Within HSE06+D3, MoOF3 (#63) is found to have a volume per atom of 13 Å^3/atom.

Within DFT-r2SCAN, Cd2Ru3O8 (#12) is found to have a rigidity modulus of 41 GPa and a modulus of elasticity of 114 GPa.